Calculations on the (Cu(Ga)–Sn(Ga)) defect complex in cubic GaAs (charge -1, atom: Sn with 4 As at 2.58 to 2.61 Å, part of the defect) with HSE06 ΔSCF on r2SCAN geometries (remark: such values missed their lab check, which had only other elements; one k-point can split like atoms by about 0.3 eV) yield a core-level Sn 3d binding-energy shift (relative to Sn on Ga's site at charge +1) of -0.59 eV.